With rev-vdW-DF2, we obtain for NO adsorbed on bare Pt(111) (coverage 0.94 per nm², intact) a shortest N-Pt bond length between adsorbate and surface of 2.07 Å.